{"compound": "amorphous InGaZnO₄ cooled from the melt at 3 K/ps", "system": "O atom (neighbours Ga at 1.88 Å (which has 4 O), Ga at 1.92 Å (3 O), Ga at 1.96 Å (5 O); 5.45 Å from the defect) at an O vacancy holding one H (charge 0; as H on metal; the missing O was bonded to 1 In and 2 Ga; nearest metals Ga at 1.8 Å, Ga at 2.2 Å, In at 2.4 Å, In at 3.2 Å and In at 3.7 Å)", "method": "DFT-r2SCAN", "remark": "not checked against measurements; a learned potential made the glass; it may ionize in a larger cell; this form is never the stable one in HSE06", "isotropic ¹⁷O hyperfine coupling [MHz]": -92.0, "principal ¹⁷O hyperfine value (smallest in size) [MHz]": -81.0, "principal ¹⁷O hyperfine value (middle in size) [MHz]": -82.0, "principal ¹⁷O hyperfine value (largest in size) [MHz]": -114}
{"compound": "amorphous In-Ga-Zn-O (In:Ga:Zn = 1:4:1)", "system": "O atom (neighbours Ga at 1.86 Å (which has 4 O), Ga at 1.90 Å (3 O), In at 2.25 Å (6 O); 2.49 Å from the defect) at an O vacancy with one H 3.0 Å away (charge 0; as a hydroxyl; the missing O was bonded to 1 In and 2 Ga; the metals nearest to the vacant site are Ga at 1.4 Å, In at 1.7 Å, Ga at 1.7 Å, Ga at 3.3 Å and Ga at 3.4 Å)", "method": "DFT-r2SCAN", "remark": "not checked against measurements; a learned potential made the glass; it may ionize in a larger cell", "isotropic ¹⁷O hyperfine coupling [MHz]": -47.1, "principal ¹⁷O hyperfine value (smallest in size) [MHz]": -41.8, "principal ¹⁷O hyperfine value (middle in size) [MHz]": -42.4, "principal ¹⁷O hyperfine value (largest in size) [MHz]": -57.0}
{"compound": "Ga-Zn-O in the amorphous phase (Ga:Zn at. ratio 2:1)", "system": "O atom (neighbours Ga at 1.83 Å (which has 4 O), Ga at 1.86 Å (3 O), Zn at 2.09 Å (5 O); 3.73 Å from the defect) at an O vacancy holding one H (charge 0; as H on metal; the missing O was bonded to 2 Ga and 1 Zn; nearest metals Ga at 1.8 Å, Ga at 2.0 Å, Zn at 2.4 Å, Ga at 3.6 Å and Ga at 3.6 Å)", "method": "DFT-r2SCAN", "remark": "not checked against measurements; a learned potential made the glass; it may ionize in a larger cell; this form is never the stable one in HSE06", "isotropic ¹⁷O hyperfine coupling [MHz]": -84.0, "principal ¹⁷O hyperfine value (smallest in size) [MHz]": -72.0, "principal ¹⁷O hyperfine value (middle in size) [MHz]": -73.0, "principal ¹⁷O hyperfine value (largest in size) [MHz]": -107}
{"compound": "amorphous In-Ga oxide (In:Ga = 1:2)", "system": "O atom (neighbours Ga at 1.83 Å (which has 4 O), Ga at 1.84 Å (4 O), In at 2.46 Å (6 O); 2.91 Å from the defect) at an O vacancy (charge +1; the missing O was bonded to 3 Ga; nearest metals Ga at 1.6 Å, Ga at 1.8 Å, Ga at 2.1 Å, In at 3.1 Å and Ga at 3.6 Å)", "method": "LAK on r2SCAN geometries", "remark": "not checked against measurements; a learned potential made the glass; it may ionize in a larger cell; this form is never the stable one in HSE06", "isotropic ¹⁷O hyperfine coupling [MHz]": -61.2, "principal ¹⁷O hyperfine value (smallest in size) [MHz]": -50.8, "principal ¹⁷O hyperfine value (middle in size) [MHz]": -50.9, "principal ¹⁷O hyperfine value (largest in size) [MHz]": -82.0}
{"compound": "Ga-Zn-O in the amorphous phase (Ga:Zn at. ratio 1:1)", "system": "O atom (neighbours Ga at 1.82 Å (which has 4 O), Ga at 1.85 Å (3 O), Zn at 1.90 Å (4 O); 3.31 Å from the defect) at an O vacancy holding one H (charge 0; as H on metal; the missing O was bonded to 3 Ga; nearest metals Ga at 1.9 Å, Ga at 2.0 Å, Ga at 2.4 Å, Zn at 2.9 Å and Zn at 3.4 Å)", "method": "HSE06 on r2SCAN geometries", "remark": "not checked against measurements; a learned potential made the glass; it may ionize in a larger cell; this form is never the stable one in HSE06", "isotropic ¹⁷O hyperfine coupling [MHz]": -108, "principal ¹⁷O hyperfine value (smallest in size) [MHz]": -100, "principal ¹⁷O hyperfine value (middle in size) [MHz]": -101, "principal ¹⁷O hyperfine value (largest in size) [MHz]": -122}
{"compound": "amorphous In-Ga-Zn-O (In:Ga:Zn = 1:3:2)", "system": "O atom (neighbours Ga at 1.85 Å (which has 4 O), Ga at 1.90 Å (3 O), In at 2.16 Å (5 O), Zn at 2.40 Å (5 O); 3.81 Å from the defect) at an O vacancy holding one H (charge 0; as H on metal; the missing O was bonded to 2 Ga and 1 Zn; nearest metals Ga at 2.0 Å, Zn at 2.0 Å, Ga at 2.1 Å, Ga at 3.4 Å and Zn at 3.9 Å)", "method": "DFT-r2SCAN", "remark": "not checked against measurements; a learned potential made the glass; this form is never the stable one in HSE06", "isotropic ¹⁷O hyperfine coupling [MHz]": -61.0, "principal ¹⁷O hyperfine value (smallest in size) [MHz]": -51.1, "principal ¹⁷O hyperfine value (middle in size) [MHz]": -51.5, "principal ¹⁷O hyperfine value (largest in size) [MHz]": -80.3}
{"compound": "In-Zn-O in the amorphous phase (In:Zn at. ratio 1:2)", "system": "O atom (neighbours Zn at 1.89 Å (which has 4 O), Zn at 1.96 Å (3 O), Zn at 1.99 Å (4 O), In at 2.44 Å (6 O); 3.7 Å from the defect) at an O vacancy holding one H (charge 0; as H on metal; the missing O was bonded to 1 In and 3 Zn; nearest metals Zn at 2.0 Å, Zn at 2.3 Å, Zn at 2.3 Å, In at 2.4 Å and Zn at 2.7 Å)", "method": "DFT-r2SCAN", "remark": "not checked against measurements; a learned potential made the glass; it may ionize in a larger cell; this form is never the stable one in HSE06", "isotropic ¹⁷O hyperfine coupling [MHz]": -67.2, "principal ¹⁷O hyperfine value (smallest in size) [MHz]": -52.9, "principal ¹⁷O hyperfine value (middle in size) [MHz]": -53.1, "principal ¹⁷O hyperfine value (largest in size) [MHz]": -95.7}
{"compound": "amorphous In-Ga-Zn-O (In:Ga:Zn = 2:1:1)", "system": "O atom (neighbours Zn at 1.94 Å (which has 4 O), In at 2.06 Å (2 O), In at 2.10 Å (6 O); 3.34 Å from the defect) at an O vacancy holding one H (charge 0; as H on metal; the missing O was bonded to 1 In, 1 Ga and 1 Zn; nearest metals Ga at 1.7 Å, Zn at 1.9 Å, In at 2.5 Å, In at 3.7 Å and In at 3.9 Å)", "method": "DFT-r2SCAN", "remark": "not checked against measurements; a learned potential made the glass; it may ionize in a larger cell; this form is never the stable one in HSE06", "isotropic ¹⁷O hyperfine coupling [MHz]": -55.5, "principal ¹⁷O hyperfine value (smallest in size) [MHz]": -43.6, "principal ¹⁷O hyperfine value (middle in size) [MHz]": -44.4, "principal ¹⁷O hyperfine value (largest in size) [MHz]": -78.4}